First-principles data

With rev-vdW-DF2, we obtain for CHCHCH* on Cu(111) a smallest bond length between C of the adsorbate and Cu of the surface of 1.96 Å, a d(C–H) in the adsorbate of 1.10 Å and a C–C bond distance in the adsorbate of 1.42 Å.